| Formula | Case | Functional | Remark | Desorption energy of the volatile etch product [eV] |
|---|---|---|---|---|
| uncovered amorphous Al$_2$O$_3$ surface | reaction AlCl3(CO)* + 3 H* (on O) → Al vacancy holding 3 H + AlCl3(CO)(g) at a top Al atom (originally bonded to 3 O), 1.11 nm² surface cell | rev-vdW-DF2//r²SCAN+rVV10 | not checked against measurements; a state may be metastable; one patch of a glass that a learned potential made | 2.36 |
| (01-12) surface of α-AlF$_3$ at its pentacoordinate site | reaction Al(C2H5)* + 2 F* → Al vacancy + AlF2(C2H5)(g) at a top Al atom (originally bonded to 5 F), 1.92 nm² surface cell | RPBE//r²SCAN+rVV10 | not checked against measurements; a state may be metastable | 2.05 |